Computed values

## wurtzite GaN with Zn on 8.33% of the cation sites and Ti on 8.33% of the cation sites, (0001) film at 0% biaxial strain, one quasi-random Ga40Zn4Ti4N48 cell, lowest unconstrained path found for polarization reversal in 48 formula units
LDA results
remark: not checked against measurements
switching barrier: 105.6 meV per formula unit

## clean (110) surface of InP, recoil ejection of In from the surface, primary knock-on atom In, 0.64 Å deeper than the outermost atom, 3 In–P bonds to the slab, directed along the normal toward vacuum, 1.47 nm² cell, 0 K
r2SCAN+rVV10 on r2SCAN geometries results
remark: not checked against measurements
frozen-atom removal energy (to take neutral In far away with every atom frozen): 6.17 eV

## an O vacancy with added H near the interface of Al2O3 on In-terminated InAs(001), 0.4 Å into the amorphous Al2O3 from interface 1, the upper cation-terminated (001) face of InAs against Al2O3
HISS results
remark: one site in one model; shallow levels aren't counted; the passivant doesn't stay bonded at the defect; includes a wider rearrangement of the stack; its depth differs with its charge
stable charge with the Fermi level at the VBM of InAs: 3 e
stable charge with the Fermi level at the CBM of InAs: 1 e

## AlClI2 adsorbed on Al-terminated NiAl(100)
RPBE//rev-vdW-DF2 results
remark: the same calculation in rev-vdW-DF2 missed its lab check; some starts fell apart, so it may be short-lived
adsorption energy (negative if bound): -2.05 eV
formation energy (against Al(s), HCl(g), HI(g) and H2(g)): -4.79 eV

## two-dimensional SiTe monolayer with the SnS-type lattice, coherent switching, fixed cell
LDA results
remark: not checked against measurements; the gap closes away from the polar form, so it's sensitive to the k-mesh
switching barrier: 14.79 meV per 4-atom cell

## reaction MoH2(cyclo[CCHCHCHCH])(Cp)* → MoH2(Cp)* + cyclo[CCHCHCHCH]* on Mo(321)
harmonic transition-state theory on rev-vdW-DF2 results
remark: this method missed its lab check on barriers; an adsorbate's ring lies on the surface, and has nearly left its metal
log10 of the forward rate constant in s⁻¹ (200 °C): 8.2
log10 of the forward rate constant in s⁻¹ (300 °C): 9.0
log10 of the forward rate constant in s⁻¹ (400 °C): 9.6

## CoSi (No. 198), freestanding 0.66 nm thick membrane with (100) surface orientation, made, 12 atomic layers, Co/Si termination on both surfaces, each cut 0.87 Å above the next Co/Si layer, ordered Cl adlayer on the top surface at 5.2 atoms/nm², T = 300 K, transport along the higher-conductance in-plane <100> direction
RPBE on rescaled r2SCAN geometries results
remark: not checked against measurements; a lower magnetic state may have been missed; functionals differ widely on its moments
ballistic conductance per width (Fermi level shifted by -0.2 eV): 2.45 G₀/nm
ballistic conductance per width (Fermi level shifted by -0.1 eV): 2.04 G₀/nm
ballistic conductance per width (Fermi level shifted by +0.1 eV): 3.07 G₀/nm
ballistic conductance per width (Fermi level shifted by +0.2 eV): 3.15 G₀/nm

## gas-phase formation of SiH3OCH3 and AlH2(CH3O) from SiH2(OCH3)2 and AlH3 via ligand exchange
transition-state theory with Eckart tunneling on ωB97M-V//ωB97X-D3(BJ) results
remark: not checked against measurements; overstated, as the saddle lies below the reactants
log10 of the reaction probability per collision (100 °C, high-pressure limit): 0.0
log10 of the reaction probability per collision (200 °C, high-pressure limit): -0.2
log10 of the reaction probability per collision (300 °C, high-pressure limit): -0.7
log10 of the reaction probability per collision (400 °C, high-pressure limit): -1.2

## C on Ga's site with added H near the interface of Si3N4 on the polar faces of GaN, 3.7 Å into the GaN from interface 1, the Ga face, (0001), of GaN against Si3N4
HSE06 results
remark: one site in one model; the passivant doesn't stay bonded at the defect; not checked against measurements
passivation reaction energy (negative if exothermic) exchanging atoms with H2 molecules (Fermi level at mid-gap of GaN): -1.27 eV

## amorphous InZnO_x (In/Zn = 1/3), O atom (bonded to 1 In and 3 Zn at 1.90 to 2.44 Å), non-defective cell, melt-quench realization 7
r2SCAN results
remark: such values missed their lab check; a learned potential made the glass
quadrupole coupling C_Q of ¹⁷O: 3.30 MHz
field-gradient asymmetry η: 0.15

## free-standing Hf0.5Zr0.5O2 slab (parent phase: tetragonal P42/nmc, orientation: (101), cation layers: 5), alternating Hf/Zr planes, 2 Cl substituting for each of 1 O per 45 Å² per side, indexed to a 3.6 × 3.6 × 5.2 Å cell
PBEsol on r2SCAN+rVV10 geometries results
remark: not checked against measurements; the bare film is only metastable
energy change from the bare film (per O replaced by 2 Cl, taking up HCl and giving off H2O, negative if favorable): -2.008 eV

## W on the Si site at the (101) twin boundary in MnP-type NiSi, segregant areal density 1.98 nm^-2
LAK + Landauer transport results
remark: the same calculation in r2SCAN missed its lab check on pure metals' clean boundaries; a lower structure may exist; may not be converged
specific resistance added to the clean boundary's: 0.86 fΩ m²
specific resistance: 2.61 fΩ m²
mean electron reflection probability: 61.8 %
Landauer conductance per area: 0.2366 ×10¹⁵ S/m²